{"formula": "CaScAlSiO6", "sg": "P2_1/c", "xc": "r²SCAN shifted to the HSE06 gap", "onset of direct absorption at 1 per μm [eV]": 7.04, "calculated onset above band gap [eV]": 0.09, "onset of direct absorption at 10 per μm [eV]": 7.39, "direct absorption at 589 nm [per μm]": 0.00, "efficiency of an ideal solar cell 0.5 μm thick by direct absorption [%]": 0.0}
{"formula": "SrNi(CN)4·5H2O", "sg": "C2/m", "xc": "r²SCAN+rVV10 shifted to the HSE06 gap", "onset of direct absorption at 1 per μm [eV]": 3.77, "calculated onset above band gap [eV]": 0.00, "onset of direct absorption at 10 per μm [eV]": 3.82, "direct absorption at 589 nm [per μm]": 0.00, "efficiency of an ideal solar cell 0.5 μm thick by direct absorption [%]": 0.3}
{"formula": "alpha-Bi2B8O15", "xc": "r²SCAN shifted to the HSE06 gap", "onset of direct absorption at 1 per μm [eV]": 6.32, "calculated onset above band gap [eV]": 0.44, "onset of direct absorption at 10 per μm [eV]": 6.46, "direct absorption at 589 nm [per μm]": 0.00, "efficiency of an ideal solar cell 0.5 μm thick by direct absorption [%]": 0.0}
{"formula": "Sr2VO4", "sg": "P2_1/c", "xc": "r²SCAN+U shifted to the HSE06 gap", "onset of direct absorption at 1 per μm [eV]": 2.82, "calculated onset above band gap [eV]": 0.01, "onset of direct absorption at 10 per μm [eV]": 5.81, "direct absorption at 589 nm [per μm]": 0.00, "efficiency of an ideal solar cell 0.5 μm thick by direct absorption [%]": 3.3}
{"formula": "Li3Dy2ErS6", "sg": "C2/m", "xc": "r²SCAN shifted to the HSE06 gap", "remark": "4f levels left out", "onset of direct absorption at 1 per μm [eV]": 3.90, "calculated onset above band gap [eV]": 1.03, "onset of direct absorption at 10 per μm [eV]": 3.96, "direct absorption at 589 nm [per μm]": 0.00, "efficiency of an ideal solar cell 0.5 μm thick by direct absorption [%]": 0.1}
{"formula": "Gd(SH)2Cl", "sg": "P2_1/m", "xc": "r²SCAN+rVV10 shifted to the HSE06 gap", "onset of direct absorption at 1 per μm [eV]": 3.50, "calculated onset above band gap [eV]": 0.16, "onset of direct absorption at 10 per μm [eV]": 4.72, "direct absorption at 589 nm [per μm]": 0.00, "efficiency of an ideal solar cell 0.5 μm thick by direct absorption [%]": 1.3}
{"formula": "NaICl4", "sg": "C2/c", "xc": "r²SCAN+rVV10 shifted to the HSE06 gap", "onset of direct absorption at 1 per μm [eV]": 3.53, "calculated onset above band gap [eV]": 0.15, "onset of direct absorption at 10 per μm [eV]": 4.29, "direct absorption at 589 nm [per μm]": 0.00, "efficiency of an ideal solar cell 0.5 μm thick by direct absorption [%]": 1.2}
{"formula": "C6H4BrNO", "sg": "P2_1/c", "xc": "r²SCAN+rVV10 shifted to the HSE06 gap", "onset of direct absorption at 1 per μm [eV]": 4.08, "calculated onset above band gap [eV]": 0.00, "onset of direct absorption at 10 per μm [eV]": 4.55, "direct absorption at 589 nm [per μm]": 0.00, "efficiency of an ideal solar cell 0.5 μm thick by direct absorption [%]": 0.0}